According to PET-MAD-S 1.6 (machine-learned potential), ordered ZrMo0.5W0.5N2 in P-6m2, no. 187 (superlattice with a 1 + 1 repeat) has a bulk modulus of 228 GPa.

At the PET-OMAD-S (machine-learned potential) level, ordered Hf0.5Zr0.5 in P-6m2, no. 187 (superlattice with a 1 + 1 repeat) shows a volume per atom of 22.1 Å³/atom.

According to DFT-PBEsol, ordered ScTa0.5Nb0.5RuFe in P4mm, no. 99 (superlattice with a 1 + 1 repeat) has a volume per atom of 14.9 Å³/atom.

At the DFT (LDA) level, a nanosheet of TiSe2 (parallel bilayer, Se-on-Se stacking) shows a DOS within ~0.2 eV of EF of 0.300 states/eV per atom and an interlayer binding energy of the bilayer of 0.142 J/m2.

According to DFT-PBEsol, Hg2Nb3Zr3 in R32, no. 155 (superlattice with a 1 + 1 repeat) has a volume per atom of 19.4 Å³/atom.

At the DFT (r2SCAN) level, a nanosheet of GaTe (parallel bilayer, Te-on-Te stacking) shows a conduction band minimum below the vacuum level of 3.89 eV.

According to DFT-PBE, PbSnSTe in Pm, no. 6 (superlattice with a 4 + 4 repeat) has a heat of formation of -0.36 eV per atom.

According to r²SCAN+rVV10, MoSTe in R3m, no. 160 has a bulk modulus of 51 GPa.

At the HSE06@PBE level, a nanosheet of GeSe (180°-twisted bilayer with Ge in the hollow position) shows a computed bandgap of 1.68 eV.

According to DFT-PBEsol, ordered In0.25Al0.75As in Amm2, no. 38 (remark: doubtful) has a CBM effective mass of 0.10 m_e.

According to SCAN, Ni3Co3N2 in P321, no. 150 (superlattice with a 1 + 1 repeat) has a DOS within ~0.4 eV of EF of 0.768 states/eV per atom, a spin polarization near EF of -34.95 % and a maximum site-projected spin moment of 1.249 Bohr magnetons.

At the GFN1-xTB (tight binding) level, ordered Si0.5Ge0.5 in I-4m2, no. 119 (superlattice with a 3 + 3 repeat) shows a volume per atom of 23.1 Å³/atom.